atomic F adsorbed on α-cristobalite SiO2(101) with 4.9 Si-CH3 per nm², coverage 0.61 per nm², reacted: on 1 Si, CH3 came loose from the slab, and in the surface 1 Si-C bond opened
functional: HSE06-D3//r²SCAN+rVV10
remark: not checked against measurements; other products may be lower
reactive adsorption energy from the gas (negative if exothermic): -2.90 eV